First-principles data

r²SCAN+U run on F6NiPd2 (P21/c, monoclinic) finished: density ρ = 5.50 g/cm^3, signed distance to the hull of all other phases (positive above) = 13 meV atom⁻¹